DFT results

crystal	case	method	remark	log10 of the rate constant in cm³ molecule⁻¹ s⁻¹ (100 °C, high-pressure limit)	log10 of the rate constant in cm³ molecule⁻¹ s⁻¹ (200 °C, high-pressure limit)	log10 of the rate constant in cm³ molecule⁻¹ s⁻¹ (300 °C, high-pressure limit)	log10 of the rate constant in cm³ molecule⁻¹ s⁻¹ (400 °C, high-pressure limit)
gas-phase reaction WCl5 + Si(OH)(NH2)3 → W(OSi(NH2)3)Cl4 + HCl	second reactant: a molecular model of a silanol on nitride; surface modeled: silicon nitride	transition-state theory with Eckart tunneling on PBE0-D3(BJ)//ωB97X-D3(BJ)	not checked against measurements; overstated, as the saddle lies below the reactants; strong spin-orbit coupling is left out	-11.4	-12.3	-12.8	-13.1
gas-phase formation of Zr(SiH₃)F₃ and SiH₃F from ZrF₄ and Si₂H₆ by silylation	-	transition-state theory with Eckart tunneling on PBE0-D3(BJ)//ωB97X-D3(BJ)	not checked against measurements	-33.0	-29.0	-26.3	-24.4